{"compound": "ZrSSe/HfSe₂ van der Waals bilayer in AbC BcA stacking, upper ZrSSe layer with S facing HfSe₂, Se facing vacuum and Zr in between", "system": "stacking listed bottom to top, anions in uppercase, layers strained to a common in-plane lattice constant", "method": "HSE06-D3(BJ) on r2SCAN+rVV10 geometries", "remark": "not checked against measurements", "potential step ΔV (upper minus lower vacuum) [mV]": -99.9}
{"compound": "bilayer of SnSSe (Se-Sn-S from the bottom) on PtSe₂ in AbC BaC stacking", "system": "stacking listed bottom to top, anions in uppercase, layers strained to a common in-plane lattice constant", "method": "rev-vdW-DF2", "remark": "not checked against measurements", "potential step ΔV (upper minus lower vacuum) [mV]": -325.4, "frequency of the shearing vibration between rigid layers [cm⁻¹]": 14.6, "layer-breathing phonon frequency with the layers treated as rigid [cm⁻¹]": 28.0}
{"compound": "bilayer of GaSe-type GaInSe2 (Se-Ga-In-Se from the bottom) on SnSe2 in AbC BaaB stacking", "system": "stacking listed bottom to top, anions in uppercase, layers strained to a common in-plane lattice constant", "method": "optB86b-vdW", "remark": "not checked against measurements", "potential step ΔV (upper minus lower vacuum) [mV]": -207.6, "frequency of the shearing vibration between rigid layers [cm⁻¹]": 14.3, "layer-breathing phonon frequency with the layers treated as rigid [cm⁻¹]": 24.3}